Calculated properties

crystal & space group & system & functional & result \\
\hline
CsGeBiI6 & P-31m & - & TASK & electron band mass 1.42 m₀ \\
epsilon-Bi2O3 & - & [100] axis strained by +2%, remaining dimensions unchanged & r2SCAN & mean nearest-neighbour distance 2.118 angstrom; minimum first-shell distance around Bi 2.100 angstrom; d_max from Bi to its first coordination shell 2.562 angstrom \\